Calculations on the reaction [C2H2N3]* + MoCl5 → Cl* + [C2H2N3]MoCl4 at a full inhibitor layer of 1,2,4-triazole (bound by triazole + OH* → C2H2N3* + H2O; 3.4 per nm²), less one molecule per cell, on amorphous SiO2 with 4.1 OH per nm² (1.45 nm² cell) with r²SCAN+rVV10 (remark: an unconfirmed saddle; one patch of a glass that a learned potential made; the slab has a lower form) yield a reacting N-Si distance at the transition state of 2.65 Å.